Computed values

| Compound | Space group | Method | Remark | Result |
|---|---|---|---|---|
| BaBi3Sb | P-1 | r2SCAN+rVV10 | - | resistivity–mean free path product along the worst axis 61.8 ×10⁻¹⁶ Ω m² |
| Hf₂ZnGe₄ (hafnium zinc germanide) | Cmcm, orthorhombic | r²SCAN | - | 400–700 nm absorption cross section per volume of a sphere in water in the small-particle limit 10 μm²/μm³; 700–1350 nm absorption cross section per volume of a sphere in water in the small-particle limit 3.8 μm²/μm³ |
| Sr-In-Al-Sn compound Sr₃InAlSn₂ | Imm2, orthorhombic | r²SCAN | - | imaginary part of the dielectric constant due to interband transitions at 3 eV 12; imaginary part of the dielectric constant due to interband transitions at 5 eV 5.1 |
| Ti-Mn-Ga compound TiMnGa₂ | P4/mmm, tetragonal | r²SCAN | metallic, and in good metals electrons carry most of the heat | K/G 1.43; longitudinal speed of sound 5.48 km s⁻¹; sound velocity v_T (shear mode) 3.29 km s⁻¹; Debye-averaged speed of sound 3.64 km s⁻¹; Debye characteristic temperature 441 K; theoretical minimum κ_L 1.1 W/(m K) |